## MnFe3 in P4/mmm, No. 123
vdW-DF-cx results
average DOS within approximately ±0.4 eV of the Fermi level: 1.188 states/eV per atom
spin polarisation near the Fermi level: 46.97 %
maximum spin magnetic moment on a single atom: 2.069 μ_B

## B5N3As2 in R3m
rSCAN results
average DOS within approximately ±0.4 eV of the Fermi level: 0.067 states/eV per atom

## marcasite-type copper diselenide
PBEsol results
average DOS within approximately ±0.4 eV of the Fermi level: 0.470 states/eV per atom

## Sn3SiGe4 in P-43m, P substituting for Ge, 6.25% P
LDA results
average DOS within approximately ±0.4 eV of the Fermi level: 0.138 states/eV per atom

## Sn2Si6C7Ge in P3m1
LDA results
average DOS within approximately ±0.4 eV of the Fermi level: 0.110 states/eV per atom

## TaPt3S2Se6 in Pm, No. 6, neutral S-site vacancy (V_S) (next to 3 Pt), calculated in a cell of 36 atoms
optB88-vdW results
average DOS within approximately ±0.4 eV of the Fermi level: 0.324 states/eV per atom

## B19′ NiTi, Ag-for-Ni substitution (Ag_Ni), -1.5% equibiaxial strain parallel to (010), Ag doping level 12.5%
LDA results
average DOS within approximately ±0.4 eV of the Fermi level: 1.017 states/eV per atom

## TaMoSSe3 in P3m1, No. 156
PBE+D3(BJ) results
remark: doubtful
average DOS within approximately ±0.4 eV of the Fermi level: 0.376 states/eV per atom